DFT results

1. (CH₃)₂NNH₂* on NH-precovered Ru(0001), 9.8 NH nm⁻², supercell area of 1.02 nm²: rev-vdW-DF2 r(C–N) within the adsorbate 1.46 Å, d_N–N of the adsorbed species 1.43 Å